Computed values

the Bethe-Salpeter equation (on r2SCAN's bands, from HSE06's gap) predicts that orthorhombic (HNO3)(XeF2) in #62 (gap: HSE06) has a photon energy of the first bright exciton (counted from HSE06's gap) of 3.35 eV.

the Bethe-Salpeter equation (on r2SCAN's bands, from HSE06's gap) predicts that monoclinic Ca2Sn3O8 in #12 (gap: HSE06) has a photon energy of the first bright exciton (counted from HSE06's gap) of 4.20 eV.

the Bethe-Salpeter equation (on r2SCAN's bands, from HSE06's gap) gives zircon-type LuVO4 (gap: HSE06) a photon energy of the first bright exciton (counted from HSE06's gap) of 3.56 eV.

the Bethe-Salpeter equation (on r2SCAN's bands, from HSE06's gap) predicts that monoclinic Al4GeO8 in #12 (gap: HSE06) has a photon energy of the first bright exciton (counted from HSE06's gap) of 5.80 eV.

the Bethe-Salpeter equation (on r2SCAN's bands, from HSE06's gap) gives ceria (CeO2) in #225 (gap: HSE06) a photon energy of the first bright exciton (counted from HSE06's gap) of 3.30 eV.

the Bethe-Salpeter equation (on r2SCAN's bands, from HSE06's gap) predicts that orthorhombic SrAl2S4 in #66 (gap: HSE06) has a photon energy of the first bright exciton (counted from HSE06's gap) of 4.83 eV.

the Bethe-Salpeter equation (on r2SCAN's bands, from HSE06's gap) predicts that Sr6ZrO8 in Fm-3m (gap: HSE06) has a photon energy of the first bright exciton (counted from HSE06's gap) of 4.65 eV.